DFT results

| Compound | System | Functional | Remark | Result |
|---|---|---|---|---|
| Cu(111) (clean surface) | O atom (bonded to C; one of 4 alike) of intact adsorbed W(CO)6, at a coverage of 1.14/nm² | r2SCAN on r2SCAN+rVV10 geometries | at best metastable, as a reacted form is lower; a charge-transfer final state, so the main line may lie higher | Bader charge of O (with the core hole, counting its charge) -0.72 e; adsorbate's gain of Bader electrons with the core hole (which overstates the charge transfer) 0.87 |
| gas-phase reaction BH2N(CH3)2 → BH2NCH3 + CH3 | - | RPBE//PBE0-D3(BJ) | not checked against measurements | reaction enthalpy at 298 K 314.2 kJ/mol |
| 4H-silicon carbide | Mg–vacancy complex (Mg_Si–V_Si), 4H polytype, charge +1, spin 3/2, on the quasi-cubic site of Si and the quasi-cubic site of Si, about C1 symmetry, nucleus: C with 4 Si at 1.88 to 1.90 Å, 2.94 Å from the atom with the most spin | HSE06 | a state with opposed spins is lower; the ground state is unsure | isotropic ¹³C hyperfine coupling a 9.71 MHz; axial ¹³C hyperfine coupling b (A∥ = a + 2b) 2.94 MHz; net spin on the atom (in its Voronoi cell) 0.094 electrons; net s spin on the atom (in its PAW sphere) 0.006 electrons; net p spin on the atom (in its PAW sphere) 0.053 electrons |
| BCl3 adsorbed on GaN(0001), with NH2 on three in four of the top Ga atoms and NH3 on the rest | coverage 0.95 per nm², intact | r2SCAN+rVV10 | the slab has an unscreened polarization field | deformation energy of the surface 1.12 eV; deformation energy of the adsorbate 2.01 eV; interaction energy of the deformed adsorbate and surface -4.12 eV; nonlocal dispersion term of the adsorption energy -0.36 eV; zero-point energy change on adsorption 0.03 eV; highest harmonic wavenumber of the adsorbate 868 cm-1 |